DFT results

Compound	Symmetry	Method	Optical transmission window width above the lowest-energy plasmon [eV]	Hyperbolic bandwidth [eV]	C*$_{ab}$	L*	a* (CIE 1976 L*a*b*)	Colour coordinate b*
La$_3$Sr$_8$BaO$_{12}$	P4/mmm, No. 123	r2SCAN	0.21	0.00	23	30	-2	23
AgWO3	Pm-3m	r2SCAN	0.66	0.00	70	64	38	58
RbCs$_2$O	P-3m1, No. 164	r2SCAN	0.00	0.73	35	57	-9	34
Bi$_6$Ba$_5$O$_{18}$	C2/m, No. 12	r2SCAN	0.47	0.00	18	33	-9	-16
Bi$_3$PbBa$_4$O$_{12}$	R-3, No. 148	r2SCAN	0.71	0.00	18	34	-6	-17
Y$_5$SrP$_2$S$_4$	P6$_3$/mmc, No. 194	r2SCAN	0.44	0.00	30	34	17	-25
HfN	P63/mmc	r2SCAN	0.00	0.00	8	85	0.00	8
La$_3$Sr$_2$B$_{24}$H$_4$	I4/mmm, No. 139	r2SCAN	0.51	0.53	14	52	-9	-11
InNi$_2$Cd$_3$O$_6$	C2/m, No. 12	r2SCAN	0.00	0.00	17	35	-5	-17
Nd$_3$CaTe$_4$	Pm-3m, No. 221	r2SCAN	0.00	0.00	28	36	19	-20
TaBa$_2$O$_4$	P4/mmm, No. 123	r2SCAN	2.70	0.29	42	25	42	-5
Al$_4$AuPt	P4/mmm, No. 123	r2SCAN	0.00	0.00	50	92	-12	49